First-principles data

formula  space group  system  functional  remark  ballistic conductance (Fermi level shifted by -0.2 eV) [G₀]  ballistic conductance (Fermi level shifted by -0.1 eV) [G₀]  ballistic conductance (Fermi level shifted by +0.1 eV) [G₀]  ballistic conductance (Fermi level shifted by +0.2 eV) [G₀]
Nb₃Al  Pm3̄n  free-standing [100] NW (diameter 0.42 nm), 4 atoms per unit cell, composition AlNb₃, T = 300 K, transport along the wire axis  PBEsol on rescaled r²SCAN geometries  not checked against measurements  0.751  0.0247  0.0277  0.799